DFT results

Compound, Symmetry, System, Method, Remark, Isotropic hyperfine parameter a for ¹¹B [MHz], Dipolar hyperfine coupling T of ¹¹B (A∥ = a_iso + 2T) [MHz], ¹¹B quadrupolar coupling constant C_Q [MHz], Spin-up minus spin-down electron count in the atom's Voronoi cell [electrons]
h-boron nitride, P6_3/mmc, "interstitial hydrogen adjacent to interstitial hydrogen, at the measured lattice, charge +1, spin 1/2, about Cs symmetry, nucleus: B with 3 N at 1.44 to 1.45 Å, 3.03 Å from the atom with the most spin, mean of 2 alike", PBEsol on HSE06 geometries, this charge is never the stable one, -4.26, 0.82, 3.39, 0.006